[r2SCAN] La2CaO4 (101) (#62), LaO termination above Ca, from the bulk band edges: ionization potential (IP) = 4.62 eV
[r2SCAN+U] SrFe3P3O12 (011) (#74), Sr termination above 2 O, half a plane of Fe, O and 2 P, from the bulk band edges: ionization potential (IP) = 4.18 eV